Simulation summary

ceria (CeO2) [Fm-3m], N substituting for O, 1 in 16 by GGA-PBE -> ΔE_sub 5.43 eV
HfTaS3Se [P3m1], Nb substituting for Hf, 1 in 4 by optB88-vdW (remark: doubtful: it includes the strain energy of another functional's geometry) -> ΔE_sub 1.93 eV
Li2PtOsO6 (lithium platinum osmium oxide) [R-3], Ta incorporated on the Os sublattice, 1/4 substitution by PET-OMAD-S (machine-learned potential) -> ΔE_sub -6.15 eV
Ta5NbN6 (tantalum niobium nitride) [Pmm2], O incorporated on the N sublattice (site 3 of 4), 1/12 substitution by r²SCAN -> ΔE_sub -0.55 eV
ordered Ge0.25Sn0.75O2 [Immm], N incorporated on the O sublattice (site 3 of 3), 1/16 substitution by SevenNet-l3i5 (machine-learned potential) -> ΔE_sub 4.59 eV
rhombohedral Ni3C, Pt incorporated on the Ni sublattice, 1/24 substitution by GGA-PBEsol -> ΔE_sub 0.53 eV
Ge6SiC [P3m1], Bi substituting for Ge (site 5 of 6), 1 in 24 by MACE-MPA-0 (machine-learned potential) -> ΔE_sub 1.05 eV
I1 Na1 O4 [C2/c], N incorporated on the O sublattice, 1/16 substitution by r²SCAN (remark: doubtful) -> ΔE_sub 4.58 eV
CuCd2GaS4 (copper cadmium gallium sulfide) [I-42m], Ag incorporated on the Cu sublattice, 1/5 substitution by vdW-DF-cx (remark: doubtful: it includes the strain energy of another functional's geometry) -> ΔE_sub 0.20 eV
CeCu2Ge2 [I4/mmm], Ga substituting for Ge, 1 in 10 by PET-OMat-S (machine-learned potential) -> ΔE_sub 0.23 eV
C15 ZrMo2, Hf incorporated on the Zr sublattice, 1/8 substitution by LDA (remark: doubtful: it includes the strain energy of another functional's geometry) -> ΔE_sub -0.07 eV
Cu2 Fe1 Ge1 S4 [Fmm2], In incorporated on the Fe sublattice, 1/4 substitution by PET-OMat-S (machine-learned potential) -> ΔE_sub -0.18 eV
TiMoTe4 [P-6m2], Bi substituting for Mo, 1 in 4 by PET-OMat-S (machine-learned potential) (remark: doubtful: it includes the strain energy of another functional's geometry) -> ΔE_sub 2.43 eV
WO3 (tungsten oxide) [P-421m], Nb incorporated on the W sublattice, 1/8 substitution by WC (remark: doubtful: it includes the strain energy of another functional's geometry) -> ΔE_sub 0.08 eV
ordered CdS0.5Se0.5 [R3m], Al incorporated on the Cd sublattice (next to 1 S and 3 Se), -3% biaxial strain in the (0001) plane (cubic {111}), 1 in 14 substituted by MACE-MPA-0 (machine-learned potential) -> ΔE_sub -0.72 eV
ordered Hf0.25Zr0.25Ti0.5N [Pmmm], W incorporated on the Zr sublattice, 1/4 substitution by GGA-PBEsol (remark: doubtful) -> ΔE_sub 3.24 eV
ordered AlP0.5As0.5 [R3m], In incorporated on the Al sublattice (next to 1 As and 3 P), 1/14 substitution by GGA-PBE (remark: doubtful: it includes the strain energy of another functional's geometry) -> ΔE_sub 0.69 eV
TiTaAlC [P-3m1], Ga substituting for Al, 1 in 8 by r2SCAN+SOC (remark: doubtful: it includes the strain energy of another functional's geometry) -> ΔE_sub -0.05 eV
CuAu-ordered Ga0.5Al0.5As [P-4m2], P incorporated on the As sublattice, 1/16 substitution by revPBE+D3 (remark: doubtful: it includes the strain energy of another functional's geometry) -> ΔE_sub -0.21 eV
Ag-Zn compound Ag3Zn2 [R-3m], Hg incorporated on the Zn sublattice, 1/14 substitution by PET-MAD-S 1.6 (machine-learned potential) -> ΔE_sub 0.26 eV
beta-SrSi2 [I41/amd], Ba substituting for Sr, 1 in 10 by rSCAN (remark: doubtful: it includes the strain energy of another functional's geometry) -> ΔE_sub 0.19 eV
ordered Mg0.5Zn0.5Te [P-4m2], Cd incorporated on the Zn sublattice, 1/8 substitution by GGA-PBE (remark: doubtful: it includes the strain energy of another functional's geometry) -> ΔE_sub -0.03 eV
Al2 Bi2 Cl8 Cu2 S3 [P63/m], Sb incorporated on the Bi sublattice, 1/4 substitution by PET-OMat-S (machine-learned potential) (remark: doubtful: it includes the strain energy of another functional's geometry) -> ΔE_sub 0.38 eV
ordered Sb2Se0.5Te2.5 [C2/m], Zn incorporated on the Sb sublattice (next to 3 Se and 3 Te), 1/12 substitution by MACE-MPA-0+D3(BJ) (machine-learned potential) -> ΔE_sub 0.05 eV